DFT results

Within DFT (r2SCAN), a (001) surface slab of PtCo2 (thickness t ≈ 11 Å) (remark: doubtful) is found to have an electron spin polarization in an energy window around EF of -69.52 %.
YVGe (space group P4/nmm) was studied in DFT (r2SCAN), where its electron spin polarization in an energy window around EF equals 38.76 % and its highest spin moment of any atom equals 0.265 μB.
Within DFT-PBEsol, Ga3CuEu(1 0 0) (space group I4mm, tetragonal) (6.3 Å thick) (remark: not the ground state) is found to have an electron spin polarization in an energy window around EF of 49.50 % and a highest spin moment of any atom of 6.807 μB.
A (001) surface slab of Ir2O2F3 (approximately 11 Å thick, indexed in the ordered unit cell, with Br on the outermost F sites) was studied in DFT (r2SCAN), where its electron spin polarization in an energy window around EF equals -10.41 % and its highest spin moment of any atom equals 0.970 μB.
Within DFT-PBEsol, Co4Fe5Ge (space group C2/m, monoclinic) is found to have an electron spin polarization in an energy window around EF of -35.92 % and a highest spin moment of any atom of 2.759 μB.
A Br substitutional on S in Rh2FeS4 (space group I4_1/amd, tetragonal) (substituted fraction x = 1/16) was studied in WC (remark: doubtful: the run may have ended in a false, metastable or unconverged electronic or spin state), where its electron spin polarization in an energy window around EF equals -9.38 % and its net spin magnetic moment per cell equals 2.596 μB.
Mo substituting for Bi in Ta3Bi2S6 (space group P63/mcm) (1 in 8) was studied in DFT (r2SCAN), where its electron spin polarization in an energy window around EF equals 6.52 %.
Cu2Ni3Co(1 1 0) (space group P4mm, tetragonal) (3.5 Å thick) was studied in GAM (remark: doubtful), where its electron spin polarization in an energy window around EF equals -72.39 %.
Within DFT (r2SCAN), a neutral interstitial N atom in Pd9VTa2 (space group P4/mmm, tetragonal) (supercell of 24 atoms) (remark: not the ground state) is found to have an electron spin polarization in an energy window around EF of 23.04 % and a net spin magnetic moment per cell of 3.915 μB.
Within DFT (r2SCAN), a Fe substitutional on Co in CoCr3Nb2 (space group R-3m, rhombohedral) (substituted fraction x = 1/4) is found to have an electron spin polarization in an energy window around EF of -0.09 % and a highest spin moment of any atom of 2.537 μB.
Within HISS, RhMnZr2(1 1 0) (space group P4/mmm, tetragonal) (9.0 Å thick) is found to have an electron spin polarization in an energy window around EF of -5.15 % and a highest spin moment of any atom of 3.947 μB.
Within r2SCAN+D3(BJ), a sheet of FeTaTe3 (space group P21/m) (2 layers) (remark: doubtful) is found to have an electron spin polarization in an energy window around EF of -23.35 %.
MoUB4 (space group Cmmm, orthorhombic) was studied in DFT-PBEsol (remark: doubtful), where its electron spin polarization in an energy window around EF equals 6.66 % and its highest spin moment of any atom equals 0.268 μB.
A neutral interstitial Cu atom in TiKCs2F6 (space group Fm-3m, cubic) (supercell of 30 atoms) was studied in DFT-PBEsol (remark: doubtful), where its electron spin polarization in an energy window around EF equals 50.11 % and its net spin magnetic moment per cell equals 1.37 μB.
SmAgPb (space group P63mc) was studied in TM, where its electron spin polarization in an energy window around EF equals 82.12 % and its highest spin moment of any atom equals 5.368 μB.
Within SCAN+rVV10, the (100) surface of Mo2CoNi (space group I4/mmm) (3.7 Å film) is found to have an electron spin polarization in an energy window around EF of -12.17 % and a highest spin moment of any atom of 1.571 μB.